Calculated properties

formula	space group	system	functional	result
IrCo₃Ni	Imm2	+2% biaxial strain in (010), no Poisson relaxation	HSE	magnetic moment 0.0 Bohr magnetons per atom
SrSiF₆ (strontium fluorosilicate)	R3̄	-	GGA-PBEsol	computed energy band gap 7.4 eV
InGa6As7	R3m	-2.4% biaxial strain in the (0001) plane, other dimensions held	GGA-PBEsol	strain energy 15.25 meV/atom; average in-plane stress (tensile positive) -4.438 GPa
FeIr2	C2/m	spins 120° spiral	LDA	magnetic moment 0.0 Bohr magnetons per atom
Mg₂Hg₂ZnTe₅	R3m	ordered, space group R3m, 12% unlike pairs	OFR2	computed energy band gap 0.3 eV
Cs4Sn2Cl4IBr3	Amm2	-	rSCAN	hole effective mass (harmonic mean over directions) 0.250 mₑ; median energy of optical transitions 6.288 eV
Zn₇CuO₈	P4/mmm	(110)-plane biaxial strain: +1%	SevenNet-l3i5 (machine-learned potential)	V/N 10 A^3/atom
RuCu2Al3	P-3m1	-	r²SCAN	D_calc 6.571 g/cc; mean nearest-neighbour distance 2.534 Å; unit-cell parameter a 4.163 Å; cell length c 5.204 Å; average nearest-neighbor distance at the 8-coordinate Ru site 2.575 Å
Nb3VTe8	P-6m2	-	LDA	magnetic moment 0.0 Bohr magnetons per atom
In₆Se₅S	P3m1	-	rev-vdW-DF2	elastic constant C33 32.32 GPa; elastic constant C44 9.92 GPa; ν_VRH 0.269
Fe3Si2	R-3m	-2.25% biaxial strain in the (0001) plane	GGA-PBEsol	unit-cell parameter a 4.725 Å; cell length c 18.19 Å; D_calc 6.339 g/cc; mean nearest-neighbour distance 2.349 Å; distance from silicon to the closest atom in its first coordination shell 2.356 Å; first-shell Si bond distance (max.) 2.445 Å
Nb₃GeO₆	P6₃22	(0001)-plane biaxial strain: +1.6%	optPBE-vdW	density of electronic states g(E) within roughly 0.4 eV on either side of the Fermi level 0.459 states/eV per atom; strain energy 8.264 meV/atom; average in-plane stress (tensile positive) 6.312 GPa